Computed values

DFT (PBEsol) gives Ni-doped tetragonal (P42/nmc) Hf₀.₅Zr₀.₅O₂ with Ni on 9.38% of cation sites and compensating vacancies on 4.69% of O sites (stress-free, one quasi-random Zr15Hf14Ni3O61 cell) (remark: not checked against measurements; the tetragonal cell is distorted, and is tetragonal only on average) a shortest axis of the pseudocubic unit cell of 5.044 Å, an intermediate axis length of the pseudocubic unit cell of 5.047 Å and a largest pseudocubic lattice parameter of 5.114 Å.
scalar-relativistic r2SCAN predicts that an isolated pair of neutral Rb and Rh atoms (lowest electronic state found) has a HOMO energy at 1.3 Å of -5.75 eV, a HOMO energy at 1.4 Å of -5.48 eV, a HOMO energy at 1.5 Å of -5.06 eV, a HOMO energy at 1.6 Å of -4.42 eV, a HOMO energy at 1.8 Å of -3.48 eV and a HOMO energy at 2 Å of -2.85 eV.
RPBE//r2SCAN+rVV10 gives the reaction SiMe3(NHSiMe3) → SiMe3* + NHSiMe3* (SiMe3(NHSiMe3) = hexamethyldisilazane) on bare Ru(0001) (1.01 nm² cell) (remark: not checked against measurements) a reaction energy with the products still adsorbed, referenced to the separated reactants of 0.71 eV.
r2SCAN + Boltzmann transport with a constant mean free path predicts that La₅RuPb₃ (space group P6₃/mcm) (r2SCAN structure) (remark: this method missed its lab check; the mean Hall coefficient's sign depends on the scattering that is assumed; the bands' parts of the mean Hall coefficient nearly cancel, so unequal scattering could change even its sign; so anisotropic that a polycrystal's value can lie far from the mean) has a weak-field ordinary Hall coefficient at 295 K with the magnetic field along the a axis of -0.440 ×10⁻¹⁰ m³/C, an ordinary weak-field Hall coefficient at 295 K with the field along the c axis (negative for electron-like carriers) of 6.20 ×10⁻¹⁰ m³/C and an ordinary ⟨RH⟩ (295 K, B → 0, orientation average) of 1.77 ×10⁻¹⁰ m³/C.
RPBE//r2SCAN+rVV10 predicts that the reaction O(surface) + 2 HCl(g) → 2 Cl(surface) + H2O(g) on initially bare bixbyite In2O3(111), after replacing 3.4 O per nm² by 2 Cl each (1.78 nm² cell) (remark: not checked against measurements; a rebuilt layer, which a real surface needn't reach) has a ΔEr averaged over coverage from 0 to this value of -1.36 eV and an average reaction energy from 1.7 per nm² to this coverage of -0.62 eV.
transition-state theory on optB88-vdW//r2SCAN+rVV10 gives MoO2Cl2 adsorbed on a full inhibitor layer of butanal (bound by butanal → C4H7O* + ½ H2; 5.9 per nm²), less one molecule per cell, on bare Mo(110) (1.54 nm² cell) (remark: not checked against measurements; the adsorbed precursor is ionized, so this holds only at about one per cell; with estimated vibrations) an activation energy for molecular desorption from the Arrhenius equation at 400 °C of 0.71 eV, a lg(k_des/s⁻¹), molecular desorption, T = 250 °C of 9.6, a lg(k_des/s⁻¹), molecular desorption, T = 400 °C of 11.1 and a lg(k_des/s⁻¹), molecular desorption, T = 550 °C of 12.1.
transition-state theory on RPBE with PBEsol's prefactor predicts that a single copper adatom on a pseudomorphic nickel monolayer on copper (100) (remark: not checked against measurements; the added element's arrangement is assumed; the prefactor is assumed, and may be tenfold off) has a per-path rate constant for adatom exchange with a surface atom at 25 °C of 1.5e+06 s⁻¹, a per-path rate constant for adatom exchange with a surface atom at 100 °C of 3e+07 s⁻¹, a per-path rate constant for adatom exchange with a surface atom at 250 °C of 8.8e+08 s⁻¹ and a per-path rate constant for adatom exchange with a surface atom at 400 °C of 5.7e+09 s⁻¹.
r2SCAN+rVV10 predicts that the reaction SiH2Cl* → SiHCl* + H* (decomposition of an adsorbed fragment; the group's H moves to a surface Si atom that is three or more bonds from its site, and its Si atom bonds to a surface Si atom that is two bonds from its site) at the two atoms of one dimer (Si-SiH2Cl and Si-Cl) on otherwise clean Si(001)-2×1 (2.36 nm² cell) (remark: this method missed its lab check on barriers; a bare dimer is flat rather than buckled in some state; a spin crossing wasn't calculated) has an activation energy Ea of 0.91 eV and a reverse activation barrier Ea(rev) of 1.58 eV.
ωB97M-V//ωB97X-D3(BJ) gives the gas-phase reaction Si(CH3)3(N(CH3)2) + Si(O)(OSiH3)3 → Si(CH3)3(N(CH2)(CH3)) + Si(OH)(OSiH3)3 (second reactant: a molecular model of a non-bridging oxygen, which is an Si-O radical; surface modeled: silica) (remark: not checked against measurements) a molar reaction enthalpy ΔrH at T = 298 K of -130.4 kJ/mol, a ΔrG(100 °C, 1 bar) of -131.1 kJ/mol, a ΔrG(200 °C, 1 bar) of -132.0 kJ/mol, a ΔrG(300 °C, 1 bar) of -133.2 kJ/mol and a ΔrG(400 °C, 1 bar) of -134.6 kJ/mol.
harmonic transition-state theory on r2SCAN+rVV10//rev-vdW-DF2 gives the reaction of adsorbed RhCl(PF₃)₂ with adsorbed Zn(C₂H₅) to form adsorbed Rh(PF₃)₂ and Zn(C₂H₅)Cl on Rh(111) (remark: the same calculation in rev-vdW-DF2 missed its lab check on barriers; only an estimate, as no saddle converged; the slab's lower magnetic state isn't used; a reactant or product has no intact minimum) a 200 °C forward rate constant per site at unit coverages, log10(k/s⁻¹) of 6.7, a 300 °C forward rate constant per site at unit coverages, log10(k/s⁻¹) of 7.8 and a 400 °C forward rate constant per site at unit coverages, log10(k/s⁻¹) of 8.6.
r2SCAN meta-GGA gives ruthenium aluminide (space group Pm3̄m) (in shear on (112) along [11-1], other stresses relaxed) (remark: this method missed its lab check; run without spin, though a magnetic state lies lower at the highest stress; in r2SCAN an instability sets in before the peak) a τ_ideal (true shear stress, first peak) of 21.4 GPa and a τ_ideal/G of 0.208.
HSE06 on r2SCAN geometries gives a Ga atom (bonded to 4 O at 1.80 to 1.87 Å) in amorphous GaZnO_x (Ga/Zn = 2/1) (defect-free, quenched sample 2) (remark: such values missed their lab check; a learned potential made the glass) a quadrupole interaction constant C_Q of the ⁷¹Ga nucleus of -15.5 MHz.
harmonic transition-state theory on r2SCAN+rVV10//rev-vdW-DF2 predicts that *Al(C₂H₅)Br₂ → *Al(C₂H₅)Br + *Br on the Al/Sc-terminated Al₃Sc(111) facet (remark: the same calculation in rev-vdW-DF2 missed its lab check on barriers) has a log10 of the forward rate constant in s⁻¹ at 200 °C of 11.2, a log10 of the forward rate constant in s⁻¹ at 300 °C of 11.5, a log10 of the forward rate constant in s⁻¹ at 400 °C of 11.6, a log10 of the site-normalized backward rate constant in s⁻¹ at unit coverages, 300 °C of 10.1 and a log10 of the reactive sticking coefficient at 300 °C of 0.0.
rev-vdW-DF2//r2SCAN+rVV10 predicts that ZnMe2 adsorbed on bare β-Ga2O3(010) (coverage 0.73 per nm², intact) (remark: not checked against measurements; the surface is metastable, as it has a lower form; at best metastable, as a reacted form is lower in r2SCAN+rVV10) has a ΔE_ads (negative means binding) of -1.56 eV.
HSE06 on r2SCAN+rVV10 geometries predicts that antipolar orthorhombic (Pbca) ZrO2 with Si on 6.25% of the cation sites, with the dopants filling adjacent cation planes in turn, normal to the polar phase's b axis (stress-free, Zr30Si2O64 cell) (remark: not checked against measurements) has a total energy relative to the ferroelectric orthorhombic phase (Pca21) of 21.9 meV per formula unit.
PBEsol + Boltzmann transport with a constant relaxation time predicts that LuNiAl (space group P6̄2m) (r2SCAN structure) (remark: the same calculation in r2SCAN missed its lab check on Hall coefficients for a constant mean free path; a component's sign depends on the scattering that is assumed; so anisotropic that a polycrystal's value can lie far from the mean) has a weak-field ordinary Hall coefficient at 295 K with the magnetic field along the a axis of 2.67 ×10⁻¹⁰ m³/C, an ordinary weak-field Hall coefficient at 295 K with the field along the c axis (negative for electron-like carriers) of 1.14 ×10⁻¹⁰ m³/C and an ordinary ⟨RH⟩ (295 K, B → 0, orientation average) of 2.16 ×10⁻¹⁰ m³/C.
r2SCAN+rVV10 predicts that a freestanding (1̄11)-oriented monoclinic HfO₂ (P21/c) thin film with a thickness of 5 cation layers (with 6 H2O taken up on each face per 44 Å² cell) (remark: not checked against measurements; some molecules are loosely bound and turn easily; sensitive to the arrangement of H; the k-mesh can miss a band edge) has an electron affinity from the bulk CBM, averaged over both surfaces of 1.17 eV.
LAK on r2SCAN geometries predicts that an O atom (bonded to 2 In, 1 Ga and 1 Zn; 3.81 Å from the defect) at an O vacancy (charge +2; the missing O was bonded to 2 In and 2 Zn; nearest metals In at 2.4 Å, Zn at 2.4 Å, Zn at 2.5 Å, In at 2.7 Å and Ga at 3.4 Å) in low-density a-InGaZnO₄ (ρ = 5.24 g/cm³) (remark: such values missed their lab check; a learned potential made the glass) has a ¹⁷O NMR quadrupolar coupling parameter C_Q of -2.37 MHz.
DD-RSH-CAM gives a chromium atom occupying a strontium lattice site in cubic strontium titanate a nearest-neighbor Cr-O distance (charge state +3) of 1.50 Å, an off-center displacement of Cr (charge state +3) of 1.18 Å, a nearest-neighbor Cr-O distance (charge state +1) of 1.86 Å, an off-center displacement of Cr (charge state +1) of 1.05 Å, a nearest-neighbor Cr-O distance (charge state 0) of 2.14 Å and an off-center displacement of Cr (charge state 0) of 0.80 Å.
transition-state theory with Eckart tunneling on ωB97M-V//ωB97X-D3(BJ) gives the gas-phase ligand exchange MoOCl4 + SiH2Cl2 → MoH(O)Cl3 + SiHCl3 (remark: not checked against measurements) a base-10 logarithm of the high-pressure-limit probability of reaction per collision at 100 °C of -15.6, a base-10 logarithm of the high-pressure-limit probability of reaction per collision at 200 °C of -13.5, a base-10 logarithm of the high-pressure-limit probability of reaction per collision at 300 °C of -12.2 and a base-10 logarithm of the high-pressure-limit probability of reaction per collision at 400 °C of -11.2.
r2SCAN+rVV10 gives the SnS-type GeS monolayer (at +2% biaxial strain, in a form with the cell's two metals shifted opposite ways, on the polar form's lattice) (remark: not checked against measurements) a relative energy E_rel with the polar configuration as reference of 242.75 meV per 4-atom cell.
PBEsol ΔSCF on r2SCAN+rVV10 geometries predicts that a surface Zr atom (bonded to 7 O, and to O of the adsorbate; 1.5 Å below the adsorbate-free surface's top heavy atom) beside reacted H2O2 (split into HO2 (on Zr) and H (on O)) on pristine (1̄11) facet of m-ZrO₂ (coverage 0.75 per nm²) (remark: its lab check passed, but had no case like this; its calibration, in a metal, may not carry over; other products may be lower; less sure for a transition metal in a compound) has a Zr 3d5/2 binding energy (referenced to the vacuum level of the adsorbate-free surface, calibrated to one measured line) of 186.54 eV.
HSE06 (relaxed in HSE06) predicts that F on O's site in amorphous In-Ga-Zn oxide (In:Ga:Zn = 2:1:3) (mean over sites) (remark: a learned potential made the glass; not checked against measurements; some of its traps are shallow in r2SCAN, and may ionise in a larger cell) has a transition level ε(+/−) measured down from the CBM of -0.94 eV.
ωB97M-V//ωB97X-D3(BJ) gives the gas-phase ion-pair formation e⁻ + SiH3Et → SiH3⁻ + C2H5⁺ + e⁻ (remark: not checked against measurements) a 0 K thermochemical limit for the reaction of 10.17 eV.
r2SCAN meta-GGA gives lutetium-doped wurtzite GaN (16.7% of cation sites) ((0001) film at +2% biaxial strain, one quasi-random Ga40Lu8N48 cell) (remark: not checked against measurements) an a-axis length of 3.338 Å and a lattice constant c of 5.162 Å.
DFT (PBEsol) predicts that Ca-doped m-HfO₂ (P21/c), 3.12 cat% Ca, with 1.56% compensating O vacancies (clamped to the polar phase's (001) plane at +1% biaxial strain, in its own lowest orientation, one quasi-random Hf31CaO63 cell) (remark: not checked against measurements) has a shortest axis of the pseudocubic unit cell of 5.071 Å, an intermediate axis length of the pseudocubic unit cell of 5.235 Å and a largest pseudocubic lattice parameter of 5.285 Å.
DFT-LDA gives Ta-doped polar orthorhombic (Pca2_1) HfO₂ with Ta on 12.5% of the cation sites and compensating vacancies on 3.12% of the cation sites (stress-free, one quasi-random Hf27Ta4O64 cell, uniform polarization reversal with oxygen crossing the cation planes, through Pbcm) (remark: the same calculation in r2SCAN+rVV10 missed its lab check; real films switch at far lower fields) an intrinsic coercive field from the maximum slope of the switching path, forward of 21.6 MV/cm and an Ec (intrinsic, max. path slope, backward) of 22.6 MV/cm.
a collision-limit estimate on ωB97M(2)//PBE0-D3(BJ) gives the gas-phase reaction Al(iPrCp)3 → Al(iPrCp)2 + iPrCp (remark: not checked against measurements) a log10 of the upper-bound first-order rate constant (s⁻¹) in the high-pressure limit at 200 °C of -8.9, a log10 of the upper-bound first-order rate constant (s⁻¹) in the high-pressure limit at 300 °C of -3.5 and a log10 of the upper-bound first-order rate constant (s⁻¹) in the high-pressure limit at 400 °C of 0.3.
HISS gives a Si vacancy with added 2 H near the interface of SiO2 on 4H-SiC(11-20) (2.3 Å into the 4H-SiC from interface 1) (remark: one site in one model; a broken-symmetry spin state; the same calculation in HSE06 missed its lab check) a trap energy ET − EV for the 0/-1 transition, with EV of 4H-SiC of 1.99 eV.
r2SCAN+rVV10 gives Br-covered Al(110) at a coverage of 8.9 Br atoms/nm², starting from the clean surface (0.90 nm² cell) (remark: a rebuilt layer, which a real surface needn't reach) a mean net atomic charge (Bader) of added Br with 1 Al neighbours of -0.77 e and a mean Br-Al bond length for added Br bonded to 1 Al of 2.270 Å.
r2SCAN+rVV10 predicts that a free-standing Hf₀.₅Zr₀.₅O₂ slab (parent phase: polar orthorhombic Pca21, orientation: (101), cation layers: 8) (polar axis c, Hf and Zr in alternate planes, bare) (remark: not checked against measurements; includes the effect of the field from its faces' net charge) has a surface excess energy per unit area relative to the parent crystal, averaged over both sides of 2.207 J/m^2 and an energy above the bulk monoclinic (P21/c) polymorph of 672.4 meV per cation.
rev-vdW-DF2 on r2SCAN+rVV10 geometries predicts that one Cr atom on free-standing monolayer h-BN with a single N vacancy (remark: not checked against measurements) has a permeation barrier through the sheet from the upper side, relative to the adsorption site where the atom lands of 2.59 eV and a penetration barrier from below, relative to the landing site of 2.59 eV.